| formula | case | method | remark | thermochemical threshold at 0 K [eV] |
|---|---|---|---|---|
| gas-phase dissociative ionization e⁻ + nBu → CH3CH2CH2CH + H⁺ + 2 e⁻ | parent molecule: butyl radical | CCSD(T)//ωB97X-D3(BJ) | not checked against measurements; a ground state's spin is unsure | 18.18 |